Computed values

tetragonal La$_{2}$Rh$_{3}$PtSn$_{4}$ in P-4m2 | r²SCAN | DOS at the Fermi level (SOC included) 0.74 per eV per atom
orthorhombic LaGaSnGe in Pmmm | r²SCAN | DOS at the Fermi level (SOC included) 0.41 per eV per atom
tetragonal Au$_{2}$Al$_{2}$Bi in I4/mmm | r²SCAN | DOS at the Fermi level (SOC included) 0.31 per eV per atom
rhombohedral MgIn$_{4}$SnSe$_{8}$ in R3m | r2SCAN+rVV10 | DOS at the Fermi level (SOC included) 0.27 per eV per atom